SevenNet-0 (machine-learned potential) gives Hf2Si4C3Ge3 (space group P3m1) (remark: doubtful: it includes the strain energy of another functional's geometry) a ΔHf of 0.09 eV/atom.
PBE+D3(BJ) gives monoclinic MoPtS4 (space group P2/m) a ΔHf of -0.44 eV/atom.
revPBE gives tetragonal Ca4ZnO5 (space group I4/m) a ΔHf of -2.59 eV/atom.
r2SCAN gives tetragonal Hf2TiSiO8 (space group I-4m2) (remark: doubtful: it includes the strain energy of another functional's geometry) a ΔHf of -3.51 eV/atom.